First-principles data

InAlSe₃ (R3c) by PBE -> formation energy -0.61 eV per atom